DFT results

| Crystal | Space group | Theory | Remark | Result |
|---|---|---|---|---|
| TiPdAu2 | No. 59 | r2SCAN | - | largest atomic magnetic moment 0.37 μ_B; net magnetization 0.00 T; modulus of the electron spin polarization P(E_F) 0.00 %; energy advantage of parallel spin alignment over the best alternative arrangement -6 meV per magnetic atom |
| LiCr2Mo3O12 | No. 14 | r2SCAN+U | - | largest atomic magnetic moment 2.47 μ_B; net magnetization 0.00 T; energy advantage of parallel spin alignment over the best alternative arrangement -9 meV per magnetic atom |
| Ti3SbN | Pm-3m | r2SCAN | - | largest atomic magnetic moment 0.57 μ_B; net magnetization 0.46 T; modulus of the electron spin polarization P(E_F) 7 %; energy advantage of parallel spin alignment over the best alternative arrangement 22 meV per magnetic atom |
| Fe3Co4 | No. 139 | r2SCAN | - | largest atomic magnetic moment 3.06 μ_B; net magnetization 2.35 T; modulus of the electron spin polarization P(E_F) 26 %; energy advantage of parallel spin alignment over the best alternative arrangement 93 meV per magnetic atom |
| CaFeF5 | P21/c | r2SCAN+U | - | largest atomic magnetic moment 4.03 μ_B; net magnetization 0.00 T; energy advantage of parallel spin alignment over the best alternative arrangement -36 meV per magnetic atom |
| Mn3B | Pnma | r2SCAN | - | largest atomic magnetic moment 2.92 μ_B; net magnetization 0.00 T; modulus of the electron spin polarization P(E_F) 0.00 % |
| Co2Zn11 | No. 217 | r2SCAN | - | largest atomic magnetic moment 0.87 μ_B; net magnetization 0.10 T; modulus of the electron spin polarization P(E_F) 58 %; energy advantage of parallel spin alignment over the best alternative arrangement 22 meV per magnetic atom |
| Zn3MnS4 | No. 156 | HSEsol | - | largest atomic magnetic moment 4.21 μ_B; net magnetization 0.00 T; energy advantage of parallel spin alignment over the best alternative arrangement -104 meV per magnetic atom |
| Fe4CoGa | No. 123 | r2SCAN | - | largest atomic magnetic moment 2.92 μ_B; net magnetization 1.99 T; modulus of the electron spin polarization P(E_F) 43 %; energy advantage of parallel spin alignment over the best alternative arrangement 8 meV per magnetic atom |
| PuRhB4 | No. 55 | r2SCAN | - | largest atomic magnetic moment 4.33 μ_B; net magnetization 0.00 T; modulus of the electron spin polarization P(E_F) 0.00 %; energy advantage of parallel spin alignment over the best alternative arrangement -59.1 meV per magnetic atom |
| Fe3Co3Ga2 | No. 47 | OFR2 | - | largest atomic magnetic moment 2.75 μ_B; net magnetization 1.41 T; modulus of the electron spin polarization P(E_F) 20 %; energy advantage of parallel spin alignment over the best alternative arrangement 66 meV per magnetic atom |
| Cd3MnTe4 | No. 25 | r2SCAN | - | largest atomic magnetic moment 4.40 μ_B; net magnetization 0.00 T; energy advantage of parallel spin alignment over the best alternative arrangement -25 meV per magnetic atom |
| TbCr4Al8 | I4/mmm | r2SCAN | 4f moments left out | largest atomic magnetic moment 2.90 μ_B; net magnetization 0.00 T; modulus of the electron spin polarization P(E_F) 0.00 %; energy advantage of parallel spin alignment over the best alternative arrangement -407 meV per magnetic atom |
| Rb2MnO4 | No. 62 | r2SCAN+U | the magnetic order is undecided | largest atomic magnetic moment 0.82 μ_B; net magnetization 0.09 T; energy advantage of parallel spin alignment over the best alternative arrangement 0.0 meV per magnetic atom |
| MoMnAs2 | No. 31 | r2SCAN | - | largest atomic magnetic moment 3.38 μ_B; net magnetization 0.55 T; modulus of the electron spin polarization P(E_F) 9 %; energy advantage of parallel spin alignment over the best alternative arrangement 139 meV per magnetic atom |
| MnCr2O8 | P-3 | r2SCAN+rVV10 | the magnetic order is undecided | largest atomic magnetic moment 2.39 μ_B; net magnetization 0.25 T; energy advantage of parallel spin alignment over the best alternative arrangement 0.0 meV per magnetic atom |
| Mn5Al | No. 65 | r2SCAN | the magnetic order is undecided | largest atomic magnetic moment 3.68 μ_B; net magnetization 0.28 T; modulus of the electron spin polarization P(E_F) 11 % |
| NaLi2Cu(CO3)(PO4) | No. 11 | r2SCAN+U | - | largest atomic magnetic moment 0.73 μ_B; net magnetization 0.00 T; energy advantage of parallel spin alignment over the best alternative arrangement -12 meV per magnetic atom |
| LiV4O5F7 | No. 1 | r2SCAN+U | the magnetic order is undecided | largest atomic magnetic moment 0.81 μ_B; net magnetization 0.24 T; energy advantage of parallel spin alignment over the best alternative arrangement 1 meV per magnetic atom |
| NiPd | R-3m | r2SCAN | - | largest atomic magnetic moment 1.04 μ_B; net magnetization 0.52 T; modulus of the electron spin polarization P(E_F) 45 %; energy advantage of parallel spin alignment over the best alternative arrangement 101 meV per magnetic atom |
| Sr2Fe4GeP3 | No. 99 | r2SCAN | - | largest atomic magnetic moment 2.54 μ_B; net magnetization 0.00 T; modulus of the electron spin polarization P(E_F) 0.00 %; energy advantage of parallel spin alignment over the best alternative arrangement -136 meV per magnetic atom |
| Cu2As2O7 | C2/c | r2SCAN | - | largest atomic magnetic moment 0.70 μ_B; net magnetization 0.00 T; energy advantage of parallel spin alignment over the best alternative arrangement -27 meV per magnetic atom |
| Nb2Fe3Co | No. 194 | r2SCAN | - | largest atomic magnetic moment 2.62 μ_B; net magnetization 1.27 T; modulus of the electron spin polarization P(E_F) 18 %; energy advantage of parallel spin alignment over the best alternative arrangement 4 meV per magnetic atom |
| CaV4O6 | No. 63 | HSE06 | - | largest atomic magnetic moment 2.07 μ_B; net magnetization 0.00 T; energy advantage of parallel spin alignment over the best alternative arrangement -173 meV per magnetic atom |